Simulation summary

We ran ωB97X-D3(BJ) on the oxidative addition reaction RuCl2(CO)2 + CH4 → RuH(CH3)Cl2(CO)2 in the gas phase and found that its transition-state entropy at 298 K and 1 bar (relative to the separated reactants, singlet path, step 1 of 2) is -98.4 J/(mol K) and its zero-point contribution to the transition-state enthalpy (relative to the separated reactants, singlet path, step 1 of 2) is 2.3 kJ/mol.